C4H5AgN2 in P21/c, monoclinic
functional: r²SCAN+rVV10 shifted to the HSE06 gap
refractive index n (λ → ∞): 1.85
high-frequency relative permittivity: 3.42
refractive index n (λ = 589 nm): 1.89
birefringence in the long-wavelength limit: 0.183
double refraction for 589 nm light: 0.193
constringence: 28

elpasolite cesium sodium indium chloride
functional: r²SCAN+rVV10 shifted to the HSE06 gap
refractive index n (λ → ∞): 1.71
high-frequency relative permittivity: 2.92
refractive index n (λ = 589 nm): 1.73
constringence: 42
optical absorption edge at 1 μm⁻¹ (direct transitions only): 4.90 eV
calculated blueshift of the absorption onset from the bandgap: 0.33 eV

NdNiB5O10 in P21/c, monoclinic
functional: r²SCAN+U shifted to the HSE06 gap
refractive index n (λ → ∞): 1.76
high-frequency relative permittivity: 3.09
refractive index n (λ = 589 nm): 1.77
birefringence in the long-wavelength limit: 0.043
double refraction for 589 nm light: 0.045
constringence: 68

orthorhombic CaGe2O5
functional: r²SCAN shifted to the HSE06 gap
refractive index n (λ → ∞): 1.86
high-frequency relative permittivity: 3.44
refractive index n (λ = 589 nm): 1.88
birefringence in the long-wavelength limit: 0.068
double refraction for 589 nm light: 0.073
constringence: 51

Ac2MgH8 in Imm2, orthorhombic
functional: r²SCAN shifted to the HSE06 gap
refractive index n (λ → ∞): 2.26
high-frequency relative permittivity: 5.13
refractive index n (λ = 589 nm): 2.38
birefringence in the long-wavelength limit: 0.047
double refraction for 589 nm light: 0.075
constringence: 15

Bi2CuPdO6 in P21/c
functional: r²SCAN shifted to the HSE06 gap
refractive index n (λ → ∞): 3.01
high-frequency relative permittivity: 9.08
refractive index n (λ = 589 nm): 3.93
birefringence in the long-wavelength limit: 0.420
double refraction for 589 nm light: 1.293
optical absorption edge at 1 μm⁻¹ (direct transitions only): 1.91 eV

potassium tetrasulfide in I-42d, tetragonal
functional: r²SCAN+rVV10 shifted to the HSE06 gap
refractive index n (λ → ∞): 1.98
high-frequency relative permittivity: 3.91
refractive index n (λ = 589 nm): 2.07
birefringence in the long-wavelength limit: 0.197
double refraction for 589 nm light: 0.241
constringence: 13

FrBe2F5 in C2, monoclinic
functional: r²SCAN shifted to the HSE06 gap with spin–orbit coupling
refractive index n (λ → ∞): 1.42
high-frequency relative permittivity: 2.00
refractive index n (λ = 589 nm): 1.42
birefringence in the long-wavelength limit: 0.001
double refraction for 589 nm light: 0.001
constringence: 98

SrFe2O(BO3)2 in R32, rhombohedral
functional: r²SCAN+U shifted to the HSE06 gap
refractive index n (λ → ∞): 1.68
high-frequency relative permittivity: 2.81
refractive index n (λ = 589 nm): 1.71
birefringence in the long-wavelength limit: 0.080
double refraction for 589 nm light: 0.097
constringence: 27

K3Pm3ZrS8 in R-3m, rhombohedral
functional: r²SCAN+rVV10 shifted to the HSE06 gap
refractive index n (λ → ∞): 2.23
high-frequency relative permittivity: 4.96
refractive index n (λ = 589 nm): 2.37
birefringence in the long-wavelength limit: 0.173
double refraction for 589 nm light: 0.231
optical absorption edge at 1 μm⁻¹ (direct transitions only): 3.10 eV

Ca2SnVO6 in P21/c
functional: r²SCAN+U shifted to the HSE06 gap
refractive index n (λ → ∞): 2.06
high-frequency relative permittivity: 4.25
refractive index n (λ = 589 nm): 2.13
birefringence in the long-wavelength limit: 0.073
double refraction for 589 nm light: 0.083
constringence: 20

Cs2HPO4·2H2O in P21/c, monoclinic
functional: r²SCAN shifted to the HSE06 gap
refractive index n (λ → ∞): 1.55
high-frequency relative permittivity: 2.41
refractive index n (λ = 589 nm): 1.56
birefringence in the long-wavelength limit: 0.015
double refraction for 589 nm light: 0.015
constringence: 75

TaMo2O6 in P42nm, tetragonal
functional: r²SCAN+U shifted to the HSE06 gap
refractive index n (λ → ∞): 2.61
high-frequency relative permittivity: 6.82
refractive index n (λ = 589 nm): 2.03
birefringence in the long-wavelength limit: 0.125
double refraction for 589 nm light: 0.754
optical absorption edge at 1 μm⁻¹ (direct transitions only): 1.31 eV

Ca2NbN3 in C2/c
functional: r²SCAN shifted to the HSE06 gap
refractive index n (λ → ∞): 2.66
high-frequency relative permittivity: 7.10
refractive index n (λ = 589 nm): 3.15
birefringence in the long-wavelength limit: 0.343
double refraction for 589 nm light: 1.112
optical absorption edge at 1 μm⁻¹ (direct transitions only): 2.06 eV

C15H20Cl2NRh in P21/m, monoclinic
functional: r²SCAN+rVV10 shifted to the HSE06 gap
refractive index n (λ → ∞): 1.81
high-frequency relative permittivity: 3.27
refractive index n (λ = 589 nm): 1.86
birefringence in the long-wavelength limit: 0.064
double refraction for 589 nm light: 0.079
constringence: 22

Sr2PtCl8 in C2/m, monoclinic
functional: r²SCAN+rVV10 shifted to the HSE06 gap
refractive index n (λ → ∞): 1.86
high-frequency relative permittivity: 3.46
refractive index n (λ = 589 nm): 1.93
birefringence in the long-wavelength limit: 0.047
double refraction for 589 nm light: 0.059
constringence: 16

La2Sb2O7 in P1, triclinic
functional: r²SCAN shifted to the HSE06 gap
refractive index n (λ → ∞): 2.05
high-frequency relative permittivity: 4.19
refractive index n (λ = 589 nm): 2.10
birefringence in the long-wavelength limit: 0.045
double refraction for 589 nm light: 0.050
constringence: 27

AmTi2O6 in C2/m
functional: r²SCAN shifted to the HSE06 gap
refractive index n (λ → ∞): 2.26
high-frequency relative permittivity: 5.09
refractive index n (λ = 589 nm): 2.34
birefringence in the long-wavelength limit: 0.034
double refraction for 589 nm light: 0.040
constringence: 19

Rb2Eu2BiSb in P4mm, tetragonal
functional: r²SCAN+rVV10 shifted to the HSE06 gap
refractive index n (λ → ∞): 2.49
high-frequency relative permittivity: 6.21
refractive index n (λ = 589 nm): 2.27
birefringence in the long-wavelength limit: 0.151
double refraction for 589 nm light: 0.256
optical absorption edge at 1 μm⁻¹ (direct transitions only): 1.58 eV

PaSeCl2 in P21/m, monoclinic
functional: r²SCAN+rVV10 shifted to the HSE06 gap
refractive index n (λ → ∞): 2.03
high-frequency relative permittivity: 4.13
refractive index n (λ = 589 nm): 2.11
birefringence in the long-wavelength limit: 0.139
double refraction for 589 nm light: 0.159
optical absorption edge at 1 μm⁻¹ (direct transitions only): 2.64 eV

KNaAgSb in P21/m
functional: r²SCAN+rVV10 shifted to the HSE06 gap
refractive index n (λ → ∞): 2.91
high-frequency relative permittivity: 8.50
refractive index n (λ = 589 nm): 3.75
birefringence in the long-wavelength limit: 0.612
double refraction for 589 nm light: 1.378
optical absorption edge at 1 μm⁻¹ (direct transitions only): 1.68 eV

NaLiMoCl6 in P-31c, trigonal
functional: r²SCAN+U shifted to the HSE06 gap
refractive index n (λ → ∞): 1.96
high-frequency relative permittivity: 3.84
refractive index n (λ = 589 nm): 2.06
birefringence in the long-wavelength limit: 0.011
double refraction for 589 nm light: 0.209
optical absorption edge at 1 μm⁻¹ (direct transitions only): 1.55 eV

Mg2ZnN2 in C2/m
functional: r²SCAN shifted to the HSE06 gap
refractive index n (λ → ∞): 2.23
high-frequency relative permittivity: 4.96
refractive index n (λ = 589 nm): 2.38
birefringence in the long-wavelength limit: 0.295
double refraction for 589 nm light: 0.379
optical absorption edge at 1 μm⁻¹ (direct transitions only): 1.76 eV

Rb4CaU3S12 in Im-3m, cubic
functional: r²SCAN+rVV10 shifted to the HSE06 gap
refractive index n (λ → ∞): 2.93
high-frequency relative permittivity: 8.59
refractive index n (λ = 589 nm): 2.11
optical absorption edge at 1 μm⁻¹ (direct transitions only): 1.30 eV
calculated blueshift of the absorption onset from the bandgap: 0.03 eV
optical absorption edge at 10 μm⁻¹ (direct transitions only): 1.38 eV

Mn2Si2O7 in Cmcm
functional: r²SCAN+U shifted to the HSE06 gap
refractive index n (λ → ∞): 1.80
high-frequency relative permittivity: 3.26
refractive index n (λ = 589 nm): 1.85
birefringence in the long-wavelength limit: 0.084
double refraction for 589 nm light: 0.108
constringence: 22

Cs4CuAgAs2 in C2/m, monoclinic
functional: r²SCAN+rVV10 shifted to the HSE06 gap
refractive index n (λ → ∞): 2.56
high-frequency relative permittivity: 6.58
refractive index n (λ = 589 nm): 3.20
birefringence in the long-wavelength limit: 0.317
double refraction for 589 nm light: 0.928
optical absorption edge at 1 μm⁻¹ (direct transitions only): 1.84 eV

CsNa2SbBr6 in R3, rhombohedral
functional: r²SCAN+rVV10 shifted to the HSE06 gap
refractive index n (λ → ∞): 1.96
high-frequency relative permittivity: 3.83
refractive index n (λ = 589 nm): 2.05
birefringence in the long-wavelength limit: 0.001
double refraction for 589 nm light: 0.006
constringence: 13

Ni5(TeO3)4Br2 in C2/c, monoclinic
functional: r²SCAN+U+rVV10 shifted to the HSE06 gap
refractive index n (λ → ∞): 2.08
high-frequency relative permittivity: 4.31
refractive index n (λ = 589 nm): 2.14
birefringence in the long-wavelength limit: 0.094
double refraction for 589 nm light: 0.109
constringence: 22

CsSb2F11 in P21/c, monoclinic
functional: r²SCAN shifted to the HSE06 gap
refractive index n (λ → ∞): 1.43
high-frequency relative permittivity: 2.04
refractive index n (λ = 589 nm): 1.44
birefringence in the long-wavelength limit: 0.004
double refraction for 589 nm light: 0.004
constringence: 81

V6O11F in P1, triclinic
functional: r²SCAN+U shifted to the HSE06 gap
refractive index n (λ → ∞): 2.70
high-frequency relative permittivity: 7.32
refractive index n (λ = 589 nm): 3.00
birefringence in the long-wavelength limit: 0.207
double refraction for 589 nm light: 0.545
optical absorption edge at 1 μm⁻¹ (direct transitions only): 1.73 eV

LaYF6 in P42/m
functional: r²SCAN shifted to the HSE06 gap
refractive index n (λ → ∞): 1.52
high-frequency relative permittivity: 2.31
refractive index n (λ = 589 nm): 1.53
birefringence in the long-wavelength limit: 0.000
double refraction for 589 nm light: 0.000
constringence: 100

Ac2SeS2 in P-3m1
functional: r²SCAN+rVV10 shifted to the HSE06 gap
refractive index n (λ → ∞): 2.38
high-frequency relative permittivity: 5.69
refractive index n (λ = 589 nm): 2.51
birefringence in the long-wavelength limit: 0.027
double refraction for 589 nm light: 0.027
constringence: 15